{"compound": "BiKSr", "space_group": "P4/nmm", "method": "r2SCAN", "calculated VBM–CBM gap [eV]": 1.13}